Task: estimate the transition-state theory on rev-vdW-DF2//r2SCAN+rVV10 result for the reaction O-H* + Hf(NEtMe)4 → O-Hf(NEtMe)3* + HNEtMe (Hf(NEtMe)4 = tetrakis(ethylmethylamido)hafnium) at a full inhibitor layer of butylphosphonic acid (bound by BuPO3H2 + OH* → PC4H10O3* + H2O; 3.4 per nm²), less one molecule per cell, on amorphous SiO₂ with 4.1×10¹⁴ OH/cm² (surface cell area 1.45 nm², p = 10 Pa) (remark: not checked against measurements; an unconfirmed saddle; one patch of a glass that a learned potential made; the slab has a lower form; with estimated vibrations).
Answer: lg(k/s⁻¹) for the reaction starting from the adsorbed state, 250 °C 4.0